First-principles data

We ran rev-vdW-DF2 on the reaction Ru(CH2CHCHCH2)(PhEt)* → Ru(cyclo[C(CHCH3)CHCHCHCHCH])(CH2CHCHCH2)* + H* on Ru(0001) precovered with 5.0 O per nm² (1.59 nm² cell, PhEt: ethylbenzene) and found that its C-H distance in the transition state (breaking bond) is 1.50 Å, its magnitude of the transition state's imaginary frequency (rigid slab) is 844 cm-1, its net Bader charge on the adsorbate in the transition state is -0.13 e and its zero-point correction to the forward barrier is -0.09 eV.